Calculated properties

Task: estimate the DD-PBE0 on HSE06 geometries result for the (Si_Zr–Oᵢ) defect complex in m-ZrO₂ (charge +1, spin 1/2, about C1 symmetry, nucleus: Zr with 7 O at 2.06 to 2.25 Å, 3.01 Å from the atom with the most spin) (remark: the sign means little, as η is near 1).
Answer: quadrupole interaction constant eQV_zz/h for zirconium-91 -25.1 MHz

Q: What does HSE06 hybrid DFT give for the (Si_Hf–Si_Hf) defect complex in ordered Hf₀.₅Zr₀.₅O₂ (Pc) (polar orthorhombic phase, Hf and Zr in alternate (001) planes, charge +1, spin 1/2, about C1 symmetry, nucleus: Zr with 7 O at 2.05 to 2.66 Å, 2.66 Å from the atom with the most spin) (remark: a lower, rearranged state exists)?
A: The quadrupole interaction constant eQV_zz/h for zirconium-91 is -58.8 MHz, the ηQ is 0.24, the site spin magnetisation (Voronoi-cell integration) is -0.003 electrons and the d-projected spin magnetization within the atom's PAW sphere is -0.001 electrons.